elementary step cyclo[C(C(CH2)(CH3))CH(O)CHC(CH2)CHCH]* -> cyclo[C(C(CH2)2)CH(O)CHC(CH2)CHCH]* + H* on the Ru(0001) surface by harmonic transition-state theory on RPBE//rev-vdW-DF2 → log10(k_1/s⁻¹), forward step, T = 200 °C 12.2, log10(k_1/s⁻¹), forward step, T = 300 °C 12.3, log10(k_1/s⁻¹), forward step, T = 400 °C 12.5, log10 k_b (s⁻¹ per site, unit coverages) at 300 °C 7.0
AlH3(N(CH3)3)(a) → AlH2(N(CH3)3)(a) + H(a) on molybdenum(110) by harmonic transition-state theory on optB88-vdW//rev-vdW-DF2 (remark: the same calculation in rev-vdW-DF2 missed its lab check on barriers; it probably has a faster way to split) → log10(k_1/s⁻¹), forward step, T = 200 °C 12.3, log10(k_1/s⁻¹), forward step, T = 300 °C 12.4, log10(k_1/s⁻¹), forward step, T = 400 °C 12.5, log10 k_b (s⁻¹ per site, unit coverages) at 300 °C 11.0, log10 of the reactive sticking coefficient at 300 °C 0.0
CH3OH* → CH3* + OH* on Rh(111) by harmonic transition-state theory on optB88-vdW//rev-vdW-DF2 (remark: the same calculation in rev-vdW-DF2 missed its lab check on barriers) → log10(k_1/s⁻¹), forward step, T = 200 °C -5.7, log10(k_1/s⁻¹), forward step, T = 300 °C -2.4, log10(k_1/s⁻¹), forward step, T = 400 °C -0.1, log10 k_b (s⁻¹ per site, unit coverages) at 300 °C -3.8, log10 of the reactive sticking coefficient at 300 °C -12.8